TiO2/SiO2 superlattice (rutile phase, (101) stacking), 2 and 2 cation planes in turn, stress-free, space group P21/c, the ideal rutile cell's axes, single domain at 0 K and fixed strain
functional: LDA
remark: the same calculation in r2SCAN+rVV10 missed its lab check; undoped rutile TiO2 comes out much too soft
mean static permittivity: 28.1
static permittivity normal to the layers: 22.2
static permittivity along a: 26.4
static permittivity along b: 36.8
static permittivity along c: 20.9

GeH4 adsorbed on monolayer WSe2 (freestanding), coverage 0.66 per nm², intact
functional: r²SCAN+rVV10
remark: not checked against measurements
adsorption energy (negative if bound): -0.19 eV

FeBr2(CO)4(g) dissociating to FeBr2(CO)3(g) and CO(g)
functional: B2GP-PLYP-D3(BJ)//ωB97X-D3(BJ)
remark: not checked against measurements; a ground state's spin is unsure
bond dissociation energy at 0 K: 1.18 eV

CsCl-type LiTl, r2SCAN structure
functional: PBEsol
mean Fermi velocity: 13.3 ×10⁵ m/s

OH_S in free-standing monolayer 1T-HfS2
functional: rev-vdW-DF2
remark: depends on the cell's size; a lower bound, as the guest's own compounds aren't counted; not checked against measurements
formation energy when neutral (Hf-rich, with O from O2 gas and H from H2 gas): -4.15 eV
formation energy when neutral (S-rich, with O from O2 gas and H from H2 gas): -1.79 eV

wet-etch step in which HCl in water breaks the Al-O bond of the Al2O3 cluster model Al(OH)F(H2O)-OAl(OH)2(H2O), 3 further explicit waters, etchant at 1 mol/L, its parts already together, a path on which the metal first binds the new group
functional: ωB97M-V/C-PCM//B3LYP-D4
remark: this method missed its lab check; the metal has fewer neighbors than in many solids, so may react far more easily than its film; the metal may hold too few waters; ωB97M-V's barriers on metals are below measured ones; forms with a further bridge, which can be much lower, were left out
Gibbs energy barrier at 25 °C (largest rise from the reactants or any minimum reached first): 86.1 kJ/mol
log10 of the Eyring rate per bond in s⁻¹ (25 °C, 1 mol/L of preassociated etchant): -2.3

bare TiN(100) surface, reaction HBpin → C6H12BO2* + H* (by C-H scission, with the H going to the surface's N; HBpin = pinacolborane), 1.16 nm² cell, gas at 10 Pa
functional: transition-state theory on rev-vdW-DF2//r²SCAN+rVV10
remark: this method missed its lab check on sticking probabilities; the product can fall back, so it assumes a further step that takes 1 s; with estimated vibrations
log10 of the net rate per site in s⁻¹, ignoring competing reactions (150 °C): -13.6
log10 of the net rate per site in s⁻¹, ignoring competing reactions (250 °C): -11.6
log10 of the net rate per site in s⁻¹, ignoring competing reactions (350 °C): -11.8
log10 of the net rate per site in s⁻¹, ignoring competing reactions (450 °C): -11.9

adsorbed silver cluster of 5 atoms on clean α-Al2O3(0001), lowest flat-lying form
functional: r²SCAN+rVV10
remark: the flat form isn't level
shortest Ag-Ag distance within the cluster: 2.70 Å
shortest distance to a surface O atom: 2.40 Å
net Bader charge on the cluster: 0.06 e
net Hirshfeld spin moment on the cluster: 0.5 μB
adhesion energy against the free cluster frozen in this shape (positive if bound): 3.64 eV

β-Si3N4(0001) functionalized with NH2 at 6.0/nm² and NH at 6.0/nm², gain peak (mostly the antisymmetric C-H stretch of CH3 bonded to N) in the infrared difference spectrum (after less before, reacting groups only, field normal to the surface, 20 cm-1 line width) of the step N-H* + HfCp(NMe2)3 → N-Hf(C5H5)(NMe2)2* + HNMe2, 1.5 nm² cell
functional: r²SCAN+rVV10
remark: such values missed their lab check in r2SCAN+rVV10; the product may have lower forms
harmonic wavenumber: 2952 cm-1

H/Si(001)-(2×1) with unrebonded SB-type steps, reaction H* + H* → H2(g) (recombinative desorption) at two neighbouring atoms of a step's edge (Si-H and Ge-H), 4.73 nm² cell
functional: HSE06-D3(BJ)//r²SCAN+rVV10
remark: r2SCAN+rVV10 missed its lab check on barriers; a spin crossing wasn't calculated; a state with two lone dangling bonds may have a lower, spin-polarized form; includes a rearrangement after desorption
overall barrier (largest rise from any state to a later one, desorption included): 2.19 eV

amorphous-phase Ga2O3, Ga atom (bonded to 5 O; to 4 O without the defect; 2.32 Å from the defect) at interstitial H (charge +1; as a hydroxyl; nearest metals Ga at 2.3 Å, Ga at 2.3 Å, Ga at 2.8 Å, Ga at 2.8 Å and Ga at 3.2 Å)
functional: r2SCAN
remark: not checked against measurements; a learned potential made the glass; without the cell's charged background, about 0.2 eV higher per unit of positive charge; with the core hole its sign may differ
initial-state Ga 1s binding-energy shift (relative to its element's mean in the defect-free film): 0.26 eV
initial-state Ga 1s binding-energy shift (relative to the same atom without the defect): 0.53 eV

monoclinic HfO2 (space group P2_1/c), complex formed by hydrogen in an interstitial position and nitrogen in an interstitial position, net spin 1 μB at charge -1 and 0 μB at charge -2, in a metastable form at charge -2
functional: HISS + one-dimensional multiphonon theory with HSE06 coupling
remark: one charge is never the lowest (negative U); the same atoms are lower as another defect; the host also self-traps holes; from an extrapolated curve; other routes probably dominate; near or past the s-wave limit, so it only shows fast capture; depends on where the coupling is taken; such values missed their lab check badly, and real capture can be far faster
direct multiphonon capture cross-section at 300 K (hole capture at charge -2): 4.3e-19 cm²